First-principles data

With r²SCAN, we obtain for CsAgSeF6 (P312) a minimum optical phonon frequency ω_min at the Γ point (imaginary modes negative) of -68.48 1/cm, a one-third of the trace of the high-frequency dielectric tensor of 2.276, a zero-frequency electronic refractive index (directional average) of 1.508 and a refractive index difference n_e − n_o of -0.093.

With BEEF-vdW, we obtain for MgZr3Au2NiAl2 (Amm2) an atomic volume of 19 Å³ per atom.